We ran DD-RSH-CAM on Feᵢ in InAs (remark: this charge state isn't settled) and found that its nearest-neighbour Fe–As distance, charge state +2 is 2.60 Å.